Simulation summary

Task: estimate the r²SCAN result for BaNiAlSi2 in P4_2/mmc.
Answer: total magnetic moment per atom 0.00 Bohr magnetons per atom

Q: What does r²SCAN give for NaRh2NbO6 in P6_3/m?
A: The calculated electronic band gap is 1.44 eV.

Q: What does r²SCAN+U+rVV10 give for Fe3(HPO4)(H2PO4)(OH)6·6H2O in P1?
A: The crystal density is 2.54 g/cm3 and the formation energy with respect to competing phases is 26 meV per atom.

Task: estimate the r²SCAN result for B20 nickel monosilicide (NSP calculation).
Answer: enthalpy of formation -0.37 eV per atom
Experimentally, NiSi (Pnma) has a formation enthalpy of -20.5 kcal/mol (298 K, listed as formation energy).

Task: estimate the r²SCAN+rVV10 result for KGaSe2 in C2/c.
Answer: total magnetic moment per atom 0.00 Bohr magnetons per atom

Task: estimate the r²SCAN+rVV10 result for K3Mn5Al2TiO16 in P1.
Answer: mean atomic volume 13.3 Å³/atom

Q: What does PBEsol+DMFT at 600 K, paramagnetic give for HfV4O6 in C2?
A: The maximum DMFT instantaneous local moment √⟨m_z²⟩ is 2.94 μB, the maximum persistent local magnetic moment along one axis in the paramagnetic state (DMFT) is 2.85 μB and the DMFT band gap in the paramagnetic phase is 2.2 eV.

Task: estimate the r²SCAN result for SrSnO in P21/m.
Answer: crystal density 5.11 g/cm3, formation energy with respect to competing phases 62 meV per atom, atomization energy per atom 4.55 eV per atom and N(EF) 0.03 per eV per atom

Task: estimate the r²SCAN+rVV10 result for Au2CSe in Cmcm.
Answer: mean atomic volume 17.4 Å³/atom

Task: estimate the r²SCAN result for Sr3V2MoGe3 in Pmma.
Answer: enthalpy of formation -0.48 eV per atom

Task: estimate the r²SCAN result for Sm2Mn2AlGe2Si in Amm2.
Answer: mean atomic volume 19.5 Å³/atom

Q: What does r²SCAN give for AlTiTaN4 in Pmma?
A: The mean atomic volume is 10.9 Å³/atom.